Calculated properties

## zinc-blende GeSi
r2SCAN results
highest mode slope: 4.8 cm-1/GPa
highest mode Gruneisen parameter: 0.97
least Gruneisen parameter of modes from 50 cm-1: 0.97
bulk modulus: 84 GPa

## tetragonal CdAg$_{2}$SiSe$_{4}$ (space group I$\bar{4}$2m, #121)
r2SCAN+rVV10 results
formation energy: -0.41 eV/atom

## Mg₆MnNiO₈ (space group P4/mmm), T/K = 300
r2SCAN+U results
lattice thermal conductivity within one 100 nm grain (a): 14 W/(m K)
lattice thermal conductivity within one 100 nm grain (b): 14 W/(m K)
lattice thermal conductivity within one 100 nm grain (c): 8.0 W/(m K)

## ZnCoCr4O8 (space group F-43m)
r2SCAN+U results
energy above hull: 1 meV/atom
density: 5.27 g/cm³

## orthorhombic AlBiAg$_{2}$S$_{4}$ (space group Pmn2$_{1}$, #31), 300 K
r2SCAN results
lattice thermal conductivity: 0.68 W/(m K)
isotopically pure lattice thermal conductivity: 0.68 W/(m K)
lattice thermal conductivity in 100 nm grains: 0.56 W/(m K)
lattice thermal diffusivity: 0.43 mm²/s
isochoric heat capacity: 1.59 MJ/(m³ K)
heat capacity weighted anharmonic linewidth percent of frequency: 5.5

## Mn2SiO4 (space group Pnma)
r2SCAN+U and HSE06 results
static dielectric constant: 9.6
measured: static permittivity 8.5 (ceramic, microwave frequency, sintered in N2)

## monoclinic HgCu$_{2}$GeSe$_{2}$S$_{2}$ (space group C2, #5), conduction electrons
r2SCAN+SOC results
remark: The undoped crystal's own electrons and holes change the coefficient by 10 μV/K or more up to 10¹⁸ per cm³ at 300 K, up to 10¹⁹ at 600 K and up to 10¹⁹ at 900 K, and the second set's often at heavier doping and lower temperature too. Those values hang on the gap, and on giving electrons and holes the same relaxation time. r2SCAN usually makes a gap too narrow. HSE06 gives these bands a gap of 0.74 eV
Seebeck coefficient at 600 K (doping 1e+18 per cm³): -79 μV/K
Seebeck coefficient at 600 K (doping 1e+19 per cm³): -102 μV/K
Seebeck coefficient at 600 K (doping 1e+20 per cm³): -88 μV/K

## La4MnOSe6 (space group P63mc), at 300 K
r2SCAN results
frequency below which heat is carried in 100 nm grains (50%): 38 cm-1
frequency below which heat is carried in 100 nm grains (90%): 146 cm-1

## orthorhombic Ga$_{5}$As$_{3}$Se$_{3}$ (space group Pmm2, #25)
r2SCAN+rVV10 and r2SCAN results
elastic constant (C11): 121 GPa
elastic constant (C12): 13.9 GPa
elastic constant (C13): 35.5 GPa
elastic constant (C22): 116 GPa
elastic constant (C23): 35.5 GPa
elastic constant (C33): 82.2 GPa

## rhombohedral Cd$_{4}$MgSe$_{5}$ (space group R3m, #160), 300 K
r2SCAN+rVV10 results
lattice thermal conductivity (a): 5.4 W/(m K)
lattice thermal conductivity (b): 5.4 W/(m K)
lattice thermal conductivity (c): 3.6 W/(m K)

## orthorhombic ZrCuKSe$_{3}$ (space group Cmcm, #63), holes in the valence band
r2SCAN+SOC results
remark: The undoped crystal's own electrons and holes change the coefficient by 10 μV/K or more up to 10¹⁹ per cm³ at 600 K and up to 10¹⁹ at 900 K, and the second set's often at heavier doping and lower temperature too. Those values hang on the gap, and on giving electrons and holes the same relaxation time. r2SCAN usually makes a gap too narrow. HSE06 gives these bands a gap of 0.96 eV
Seebeck coefficient at 600 K (doping 1e+18 per cm³): 227 μV/K
Seebeck coefficient at 600 K (doping 1e+19 per cm³): 347 μV/K
Seebeck coefficient at 600 K (doping 1e+20 per cm³): 169 μV/K
Seebeck coefficient at 600 K (doping 1e+21 per cm³): 53 μV/K

## Nb2NiRuSn2 (space group I-42d)
r2SCAN results
remark: signs depend on the cell's orientation
piezoelectric strain coefficient (d14): 15.9 pC/N
piezoelectric strain coefficient (d36): 16.5 pC/N